Computed values

Compound & Space group & Method & Bulk modulus [GPa] \\
\hline
PdScSi & P6₃/mmc, no. 194 & PBEsol & 134 \\
AuBa₂O₃ & Immm, no. 71 & HSE06 & 83 \\